free-standing ZrO2 slab (parent phase: tetragonal P42/nmc, orientation: (100), cation layers: 8), indexed on a 3.6 × 3.6 × 5.2 Å cell, with 1 NH3 taken up on each face per 37 Å² cell / one-shot HSE06 on r2SCAN+rVV10 orbitals and geometries (remark: not checked against measurements; it may have no barrier to the lower form; sensitive to the arrangement of H; only metastable; the k-mesh can miss a band edge) / electron affinity (from the bulk band edge, mean of both faces) 1.26 eV
free-standing (011) slab of polar orthorhombic (Pca21) Hf0.5Zr0.5O2 with 8 cation layers, polar axis c, Hf and Zr in alternate planes, with 1 × (O replaced by NH) on each face per 37 Å² cell / HSE06 on r2SCAN+rVV10 geometries (remark: not checked against measurements; it may have no barrier to the lower form; sensitive to the arrangement of H; only metastable; the k-mesh can miss a band edge) / electron affinity (from the bulk band edge, polarization's positive face) 0.51 eV / electron affinity (from the bulk band edge, polarization's negative face) 1.72 eV